When VSe2 in R3m (at 1 GPa) is calculated with PBEsol+SOC, the net magnetization is 0.27 μ_B/atom.